triclinic Zn2SnSiAsP3 (space group P1) by DFT-PBEsol → highest zone-centre vibration of the computed cell 452.2 cm⁻¹, energy of mixing from Zn2SnSiAs4 and Zn2SnSiP4 in the I-4 structure 3.069 meV/atom
Rb4Li4TeSe3 (space group I4mm) by DFT-HSE06 → highest zone-centre vibration of the computed cell 358.4 cm⁻¹, energy of mixing from RbLiTe and RbLiSe in the P4/nmm structure 9.963 meV/atom
monoclinic In2GaAl2N5 (space group Cm) by DFT-r2SCAN → highest zone-centre vibration of the computed cell 734.3 cm⁻¹, energy of mixing from Ga3Al2N5 and In3Al2N5 in the Imm2 structure 9.186 meV/atom
orthorhombic Sr2MgCu (space group Cmmm) by PET-MAD-S 1.6 (machine-learned potential) → highest zone-centre vibration of the computed cell 169.0 cm⁻¹
wurtzite cadmium oxide by SevenNet-0+D3(BJ) (machine-learned potential) → highest zone-centre vibration of the computed cell 432.4 cm⁻¹
monoclinic Ca4O4Br3Cl (space group Cm) by rVV10 → highest zone-centre vibration of the computed cell 810.9 cm⁻¹, energy of mixing from CaOCl and CaOBr in the C2/m structure 0.928 meV/atom
monoclinic Pb2SeS (space group C2/m) by DFT-r2SCAN → highest zone-centre vibration of the computed cell 202.8 cm⁻¹
orthorhombic AgNi2Au2Sn (space group Imm2) by PET-OMat-S (machine-learned potential) → highest zone-centre vibration of the computed cell 266.6 cm⁻¹